At the r2SCAN ΔSCF on HSE06 geometries level, a Si atom (bonded to 4 O at 1.61 to 1.63 Å; bonded to the added O; 5.7 Å into the amorphous SiO2 from the other interface) at a Si dangling bond (backed by three O) with added OH (charge 0; 5.4 Å into the amorphous SiO2 from the interface) in a stack of SiO₂/Si(001) system with nitrogen incorporation (remark: atoms' shifts narrowly missed their lab check; one small model of the interface; the frozen core made Si's shifts 12% too large in test molecules) shows a core-level Si 2p binding-energy shift (relative to the same atom without the defect) of 0.44 eV.

At the r2SCAN ΔSCF on HSE06 geometries level, a Si atom (bonded to 1 Cl at 2.14 Å and 3 Si at 2.31 to 2.41 Å; bonded to the added Cl; 1.0 Å into the Si from the interface) at a Si dangling bond (backed by three Si) with added Cl (charge 0; at the interface) in a stack of HfO2 on Si(001) (remark: atoms' shifts narrowly missed their lab check; one small model of the interface; the frozen core made Si's shifts 12% too large in test molecules) shows a core-level Si 2p binding-energy shift (relative to the mean line inside the Si without the defect) of 0.70 eV.

At the r2SCAN ΔSCF level, Mg on Al's site next to Si on Al's site in alpha-Al2O3 in R-3c (charge 0, atom: Si with 6 O at 1.80 to 1.84 Å, part of the defect) (remark: such values missed their lab check; the frozen core may make Si's shifts 10 to 20% too large) shows a core-level Si 2p binding-energy shift (relative to Si on Al's site at charge +1) of -0.52 eV, an initial-state part of the Si 2p shift (relative to Si on Al's site at charge +1) of -0.51 eV and a final-state (screening) part of the Si 2p shift (relative to Si on Al's site at charge +1) of -0.01 eV.

According to HSE06 ΔSCF, a Si atom (bonded to 4 N at 1.66 to 1.84 Å; 2.9 Å from the defect's centre; 4.5 Å into the amorphous Si3N4 from the other interface) at a Si dangling bond (backed by three N) with Sb in place of the Si (charge 0; 6.6 Å into the amorphous Si3N4 from the interface) in a stack of SiO₂/Si₃N₄ stack (remark: atoms' shifts narrowly missed their lab check; one small model of the interface; the frozen core made Si's shifts 12% too large in test molecules) has a core-level Si 2p binding-energy shift (relative to the mean line inside the amorphous Si3N4 without the defect) of -0.22 eV.

According to HSE06 ΔSCF, a Si atom (bonded to 2 O at 1.65 to 1.66 Å, 1 C at 1.89 Å and 1 Si at 2.33 Å; 1.6 Å from the defect's centre; 0.7 Å into the amorphous SiO2 from the interface) at an O vacancy (charge 0; 2.0 Å into the amorphous SiO2 from the interface) in a stack of SiO2 on 4H-SiC(11-20) (remark: atoms' shifts narrowly missed their lab check; one small model of the interface; the frozen core made Si's shifts 12% too large in test molecules) has a core-level Si 2p binding-energy shift (relative to the same atom without the defect) of -0.76 eV.

According to r2SCAN ΔSCF on HSE06 geometries, a Si atom (bonded to 4 O at 1.57 to 1.65 Å; 3.5 Å from the defect's centre; 0.9 Å into the amorphous SiO2 from the interface) at an O vacancy with 2 Al in place of Hf and Zr beside it (charge 0; 1.1 Å into the orthorhombic Hf0.5Zr0.5O2 from the interface) in a stack of orthorhombic Hf₀.₅Zr₀.₅O₂(100) slab supported on non-crystalline SiO₂ (remark: atoms' shifts narrowly missed their lab check; one small model of the interface; the alloy is an ordered stand-in; the frozen core made Si's shifts 12% too large in test molecules) has a core-level Si 2p binding-energy shift (relative to the same atom without the defect) of 0.28 eV.

At the HSE06 ΔSCF on r2SCAN geometries level, a Mg–Si defect pair (Mg_Ga–Si_Ga) in wurtzite gallium nitride (charge 0, atom: Si with 4 N at 1.74 to 1.79 Å, part of the defect) (remark: such values missed their lab check; the frozen core may make Si's shifts 10 to 20% too large) shows a core-level Si 2p binding-energy shift (relative to Si on Ga's site at charge +1) of -0.51 eV.

According to PBEsol ΔSCF on r2SCAN geometries, Ge on Y's site next to Si on Y's site in cubic Y2O3 in Ia-3 (charge -2, on the Y site with 6 O at 2.25 to 2.33 Å, atom: Si with 3 O at 1.65 to 1.70 Å and 1 Ge at 2.58 Å, part of the defect) (remark: such values missed their lab check; the frozen core may make Si's shifts 10 to 20% too large) has a core-level Si 2p binding-energy shift (relative to Si on Y's site at charge +1) of -1.69 eV.